Computed values

gaseous HfCl4(OH2), name: aquatetrachlorohafnium
functional: ωB97X-D3(BJ)
largest chlorine–hafnium–oxygen bond angle: 172 °

gaseous HfCl4(thf)⁺, doublet, cation of: tetrachloro(tetrahydrofuran)hafnium
functional: ωB97X-D3(BJ)
largest chlorine–hafnium–oxygen bond angle: 149 °